Computed values

1. HfZr2S5Te (space group P1): r²SCAN+rVV10 (remark: doubtful: it includes the strain energy of another functional's geometry) energy of mixing from Hf3S5Te and Zr3S5Te in the R3 structure 0.367 meV/atom